* magnesium technetium germanide Mg2Tc3Ge (space group P6_3/mmc, No. 194): DFT-PBEsol shear modulus 56 GPa, modulus of elasticity 150 GPa
* La2SnO (space group P3121): DFT (r2SCAN) shear modulus 20 GPa, modulus of elasticity 54 GPa
* zirconium nitride Zr3N (space group P6_322, No. 182): DFT (LDA) shear modulus 62 GPa, modulus of elasticity 163 GPa
* Hf-Zr-Fe-Al compound HfZr3Fe6Al2 (space group P3m1, No. 156): DFT (r2SCAN) shear modulus 84 GPa, modulus of elasticity 208 GPa